Computed values

Compound & Method & Remark & Schottky barrier height for electrons [eV] & Schottky barrier height for holes [eV] \\
\hline
HfIr$_3$ on 4H-SiC (0001) & r2SCAN with HSE06 band edges & this method failed its lab check & 1.28 & 1.86 \\